First-principles data

transition-state theory on r2SCAN+rVV10 (no better than guessing on published processes) gives the initial uptake of tricarbonyl(trimethylenemethane)ruthenium after the inhibitor C6H6 (100 Pa; a layer with a one-molecule gap in each cell wherever it stays) on bare Ru(0001) as against amorphous SiO2 with 4.1 × 10¹⁴ OH/cm² (precursor at 10 Pa) (remark: this method missed its lab check on sticking probabilities; first steps on ideal surfaces, not a film's selectivity; one patch of a glass that a learned potential made; the reference surface relaxed to a lower form; the slab has a lower form; this approach missed its lab check on selectivity; uptake on Ru(0001) may be too high) a log10(R_Ru(0001)/R_SiO2) for uptake at 150 °C of 7.6.